| Compound | Symmetry | Case | Method | Volume [A^3/atom] |
|---|---|---|---|---|
| Si₂GeSn | P3m1, trigonal | -3% biaxial strain in the (0001) plane | PET-OMat-S (machine-learned potential) | 24 |